Crystal & Case & Method & Remark & Initial-state Ge 2p binding-energy shift caused by the defect (one atom 3.8 Å from the defect's centre, the higher in value of 2 sorts there) [eV] & Initial-state O 1s binding-energy shift caused by the defect (one atom 3.9 Å from the defect's centre) [eV] & Initial-state Ge 2p binding-energy shift caused by the defect (one atom 3.9 Å from the defect's centre) [eV] & Initial-state Ge 2p binding-energy shift caused by the defect (one atom 4.0 Å from the defect's centre, the lower in value of 2 sorts there) [eV] & Initial-state Ge 2p binding-energy shift caused by the defect (one atom 4.0 Å from the defect's centre, the higher in value of 2 sorts there) [eV] & Initial-state Ge 2p binding-energy shift caused by the defect (one atom 4.1 Å from the defect's centre) [eV] \\
\hline
model structure 2 for the GeO$_2$-on-Ge(001) system & Ge dangling bond (backed by three Ge) (charge -1; 2.0 Å into the Ge from the interface; nearest its centre are Ge at 0.0 Å, Ge at 2.5 Å and Ge at 2.5 Å) in a stack & PBEsol on HSE06 geometries & atoms' shifts narrowly missed their lab check; one small model of the interface & -0.24 & -0.19 & -0.26 & -0.25 & -0.17 & -0.26 \\